Simulation summary

RbCrTe₂ (C2/c, #15) by r²SCAN -> reciprocal of the direction-averaged inverse hole effective mass 2.417 m_0, maximum local spin moment 3.097 Bohr magnetons
Al₂B₄SbAs₅ (Cm, #8) by r²SCAN -> volume 17.3 Å³/atom
IrCo₂RuSi₄ (Pmmm, #47), at 15 GPa by r²SCAN -> volume 11.2 Å³/atom
AgAuZnSiS₄ (I4̄, #82), +2% biaxial strain in the (001) plane by PBEsol -> strain energy 3.078 meV atom⁻¹, mean in-plane stress σ_∥ (positive = tensile) 1.249 GPa
GdAu₂Pb (Fm3̄m, #225) by PBEsol -> volume 22.1 Å³/atom
YCuSTe (P2₁/c, #14) by PET-OMat-S (machine-learned potential) -> lowest zone-centre optic mode frequency (negative when imaginary) 45.30 cm^-1
NbMo (Pm-3m), -3% uniaxial strain along [110] by PET-OMAD-S (machine-learned potential) -> lowest zone-centre optic mode frequency (negative when imaginary) 246.3 cm^-1
CdO (Fm-3m), +2% biaxial strain in the (001) plane by PBEsol -> electronic density of states near the Fermi level (within about 0.2 eV) 0.172 states/eV per atom, average Fermi velocity 2.388 10⁵ m/s, strain energy 5.916 meV atom⁻¹, mean in-plane stress σ_∥ (positive = tensile) 3.594 GPa